formula; symmetry; case; theory; remark; result
gas-phase dissociation GeH2(OMe)⁻ → GeH(OMe) + H⁻; -; -; ωB97M-V//ωB97X-D3(BJ); not checked against measurements; E_diss at 0 K 2.79 eV
single ruthenium atom on the (0001) face of zinc; -; -; RPBE; "the same calculation in r2SCAN+rVV10 missed its lab check on barriers; the adatom is partly embedded, or the surface buckles under it"; lowest hopping diffusion barrier 0.917 eV
c-boron monophosphide; -; Hf substitutional on B; r²SCAN; -; "closest hafnium–phosphorus distance, charge state +1 2.29 Å; Hf dopant offset from the lattice site at q = +1 0.88 Å; closest hafnium–phosphorus distance, charge state 0 2.29 Å; Hf dopant offset from the lattice site at q = 0 0.98 Å"
elemental silicon; Fd-3m; ordered Se-for-Si substitution (1 per 16 Si sites), F-43m Si15Se cell, zero net charge, (111)[11-2] shear deformation with all other strains free to relax; r²SCAN; -; "strain energy at 1.4% shear strain 0.4 meV atom⁻¹; strain energy at 3.5% shear strain 2.7 meV atom⁻¹; strain energy at 7% shear strain 10.0 meV atom⁻¹; strain energy at 10.5% shear strain 20.9 meV atom⁻¹; strain energy at 14% shear strain 35.6 meV atom⁻¹; strain energy at 17.5% shear strain 54.0 meV atom⁻¹"
gas-phase EI fragmentation TeH(NCO) + e⁻ → [Te(NCO)]⁺ + H + 2e⁻; -; -; CCSD(T)//ωB97X-D3(BJ); not checked against measurements; thermodynamic threshold energy at 0 K 11.32 eV
amorphous In-Ga-Zn oxide (In:Ga:Zn = 3:1:1); -; "O atom (bonded to 3 In; 3.33 Å from the defect) at interstitial H (charge -1; as H on metal; nearest metals Zn at 1.7 Å, In at 1.9 Å, In at 3.0 Å, In at 3.3 Å and Ga at 3.4 Å)"; HSE06 on r²SCAN geometries; "such values missed their lab check; a learned potential made the glass; usually not the lowest form at this charge"; oxygen-17 quadrupolar coupling C_Q 6.01 MHz
amorphous HfO2 with 6.7 OH per nm²; -; "trichloro(cyclopentadienyl)hafnium adsorbed on a full inhibitor layer of bis(dimethylamino)dimethylsilane (bound by SiMe2(NMe2)2 + H* → SiC4H12N* + C2H7N; 1.7 per nm²), 1.19 nm² cell, gas at 10 Pa"; transition-state theory on HSE06-D3(BJ)//r²SCAN+rVV10; "not checked against measurements; one patch of a glass that a learned potential made; with estimated vibrations"; common logarithm of the fraction of sites occupied by the intact molecule at equilibrium at 250 °C, disregarding reactions -7.6
HfSiO4; I41/amd; Sn on Hf's site; DD-RSH-CAM; this charge state isn't settled; "closest tin–oxygen distance, charge state +2 2.00 Å; Sn dopant offset from the lattice site at q = +2 0.28 Å; closest tin–oxygen distance, charge state +1 2.03 Å; Sn dopant offset from the lattice site at q = +1 0.19 Å; closest tin–oxygen distance, charge state 0 2.10 Å; Sn dopant offset from the lattice site at q = 0 0.00 Å"
amorphous In-Ga-Zn oxide (In:Ga:Zn = 4:2:3); -; In atom (bonded to 6 O at 2.02 to 2.39 Å), defect-free, quenched sample 4; r²SCAN; "such values missed their lab check, which had only other elements; a learned potential made the glass"; "¹¹⁵In quadrupole coupling C_Q (eQV_zz/h) 199 MHz; asymmetry η_Q of the quadrupole coupling tensor 0.51"
Y-doped polar orthorhombic Hf0.5Zr0.5O2 (Pca2₁) with Y on 6.25% of cation sites and charge-compensating vacancies on 1.56% of O sites; -; (001) thin film under -2% epitaxial strain, equal biaxial, one Hf15Zr15Y2O63 SQS supercell, single-domain, Cartesian 1 along the longest lattice vector of the polar cell, 3 along +P with fluorite as the zero of polarization; r²SCAN+rVV10; not checked against measurements; out-of-plane d33,f of a substrate-clamped film -2.25 pm/V
C2 dissociation (C2* → 2 C*) on the Si termination of Mo3Si(110); -; -; optB88-vdW//rev-vdW-DF2; the same calculation in rev-vdW-DF2 missed its lab check; barrier height from the adsorbed reactant to the transition state 1.79 eV
beta-Si3N4; P63/m; C on Si's site, charge +1, spin 1/2, about Cs symmetry, nucleus: Si with 4 N at 1.73 to 1.75 Å, 3.35 Å from the atom with the most spin, mean of 2 alike; DD-PBE0 on HSE06 geometries; -; local spin population from Voronoi analysis 0.000 electrons
non-crystalline InGaZnO4; -; "O atom (neighbours Ga at 1.81 Å (which has 4 O), Ga at 1.86 Å (4 O), In at 2.23 Å (6 O); 2.62 Å from the defect) at an O vacancy (charge +2; the missing O was bonded to 1 In, 1 Ga and 2 Zn; nearest metals Zn at 1.9 Å, Ga at 2.1 Å, Zn at 2.5 Å, In at 3.0 Å and Ga at 3.1 Å)"; HSE06 on r²SCAN geometries; "such values missed their lab check; a learned potential made the glass"; "oxygen-17 quadrupolar coupling C_Q 5.32 MHz; asymmetry η_Q of the quadrupole coupling tensor 0.57"
the gas-phase dissociative ionization e⁻ + GeCl3(acac) → GeCl3⁺ + acac + 2 e⁻; -; acac: acetylacetonato; B2GP-PLYP-D3(BJ)//ωB97X-D3(BJ); not checked against measurements; thermodynamic threshold energy at 0 K 11.61 eV
A-type lanthanum sesquioxide; -; pair made of a F substitutional on O and a La vacancy, lowest-energy structure taken separately for each charge; HSE06; "the supercell may bias an open shell's anisotropy; a charge isn't stable at this strain; not checked against measurements"; defect level E(-2/-3) − E_v, (001) biaxial strain of +2% 5.084 eV
gaseous MoBr2(CO)3⁺; -; doublet, cation of: dibromotricarbonylmolybdenum; ωB97M-V//ωB97X-D3(BJ); -; E_elec(S = 3/2) − E_elec(S = 1/2) 0.32 eV
Pd3Be; Cmcm; r2SCAN structure, axes a < c < b; HSE06; -; v_F (Fermi-surface average) 9.19 ×10⁵ m/s
O-site F dopant in amorphous InGaZnO (In/Ga/Zn = 2/3/1); -; where the host O had bonds of 1.83 Å to Ga and 2.01 and 2.33 Å to In, Fermi level at the bottom of the conduction band, with respect to 1/2 F2 and 1/2 O2; DD-PBE0; "a learned potential made the glass; not checked against measurements; one site in one model"; defect formation energy E^f[X^q] for q = +1 -0.20 eV
glassy MgSiO3; -; reaction Si-O + HF → Si-F + H-O of one molecule with one Si-O bond, local environment of one typical 1.61 Å bond: 4 O around the attacked Si, 2 Si and 1 Mg around the leaving O, whose remaining bonds make 126° and 130° with that bond; PBE0-D3(BJ) on r²SCAN+rVV10 geometries; "a learned potential made the glass; the attacked bond doesn't fully break"; computed zone-centre energy gap of the cell at the product geometry 6.59 eV
AlN(10-10), with one OH on each top Al and one H on each top N, after replacing 1.1 OH per nm² by Cl; -; reaction OH(surface) + 1/2 Cl2(g) → Cl(surface) + 1/2 O2(g) + 1/2 H2(g), A = 0.93 nm² per surface cell; r²SCAN+rVV10; "not checked against measurements; the starting surface has a lower form"; coverage-averaged reaction energy, 0 → this coverage 1.33 eV
clean (0001) surface of ruthenium; -; band of the symmetric Ru-F stretch of F bonded to three Ru (one mode per cell) at the reacting site after the step MoF6 → MoF5* + F*, A_cell = 1.0 nm²; PBEsol; "such values missed their lab check in r2SCAN+rVV10; the product may have lower forms"; harm. freq. 390 1/cm
3-layer stack of WSi2N4 in AbBcBbA CaAbAaC AbBcBbA stacking; -; sites labeled bottom to top, uppercase for anions and lowercase for cations; r²SCAN+rVV10; -; "out-of-plane distance between the interfacial atomic planes of layers 1 and 2 from the bottom 2.993 Å; out-of-plane distance between the interfacial atomic planes of layers 2 and 3 from the bottom 2.993 Å"
carbon diffusion from below toward the Rh(100) surface; -; carbon at 1.7 atoms per nm², moving from its lowest energy minimum at depths of 2.15 to 4.3 Å to its lowest at depths up to 2.15 Å; RPBE + harmonic transition-state theory on rescaled rev-vdW-DF2 geometries and vibrations; -; "log10 k (k in s⁻¹) at 200 °C -4.4; log10 k (k in s⁻¹) at 300 °C -1.3; log10 k (k in s⁻¹) at 400 °C 0.8"
an interstitial H2 molecule in amorphous In-Ga-Zn oxide (In:Ga:Zn = 1:4:1); -; mean over sites beside voids; r²SCAN + transition-state theory; "a learned potential made the glass; not checked against measurements"; "common logarithm of the H2 jump rate over the lowest barrier, per second, 100 °C, charge state 0 -3.3; common logarithm of the H2 jump rate over the lowest barrier, per second, 250 °C, charge state 0 1.2; common logarithm of the H2 jump rate over the lowest barrier, per second, 400 °C, charge state 0 3.7"